DFT results

formula, symmetry, system, method, result
hexagonal ZrCoGa, "P-62m, no. 189", -, r²SCAN, mass per unit volume 7.86 g/cm3; E_hull (compound itself excluded from the hull) 6 meV per atom; E_coh 4.93 eV/atom; DOS at the Fermi level 0.60 per eV per atom
tetragonal Fe2TcGa, "I4/mmm, no. 139", -, r²SCAN, magnetization M 0.00 μ_B/atom
Heusler Ni2TaGa(211), -, no spin, r²SCAN, electron work function 4.44 eV
DyIrGe2, Immm, -, r2SCAN+rVV10, mass per unit volume 11.13 g/cm3; E_hull (compound itself excluded from the hull) -26 meV per atom; DOS at the Fermi level 0.28 per eV per atom